Calculated properties

TiCrN [Cmmm] | PET-OMat-S (machine-learned potential) (remark: without LO-TO splitting) | highest optical phonon frequency at Γ: 656 cm-1
TaNbP2 [Pmm2, no. 25], uniaxial ε_[100] = +1%, ε⊥ = 0 | DFT-PBEsol | nearest-neighbor distance averaged over all atoms: 2.525 Å | shortest P nearest-neighbour distance: 2.522 Å | longest P–neighbour distance in the first coordination sphere: 2.530 Å
K4SnS4 [P-43m, no. 215] | rSCAN (remark: doubtful: it includes the strain energy of another functional's geometry) | enthalpy of formation: -1.1 eV per atom
CsLiCoF4 [P4/mmm, no. 123], at 3 gigapascals | DFT (r2SCAN) | net magnetic moment μ: 0.0 μB/atom
MoAsF [R3m], +2.25% uniaxial strain along [1-100], other dimensions held | PBE+D3(BJ) | strain energy Es: 4.378 meV per atom | σ (uniaxial, tension positive): 4.140 GPa
Pb2HfTiO6 [Pmm2, no. 25], +1.2% (100) biaxial strain | DFT-PBE (remark: doubtful) | direction-averaged hole mass mh (harmonic mean): 0.592 m_e
SnGeS2Se2, 2D sheet, uniaxially strained by -2% along a shortest lattice vector | DFT (r2SCAN) | E_vac − E_CBM: 5.5 eV
AlVRe2 [F-43m, no. 216], +1.5% [001] uniaxial strain | DFT-PBEsol | cell volume per atom: 14 Å³ per atom
LiFeS2O8 [C2/m, no. 12] | PET-OMat-S (machine-learned potential) | cell volume per atom: 12 Å³ per atom
Ge3N4 [I-43d, no. 220] | DFT-PBEsol | enthalpy of formation: -0.2 eV per atom; vs expt.: Ge3N4 (phase not stated): formation enthalpy = -65.3 kJ/mol, or -0.0967 eV/atom (298 K)
Sn2BiTaO6 [P4/mmm, no. 123] | DFT (r2SCAN) | N(E) within ~0.2 eV of EF: 0.210 states/eV per atom
SnSi2O6 [C2] | DFT-PBEsol | cell volume per atom: 14 Å³ per atom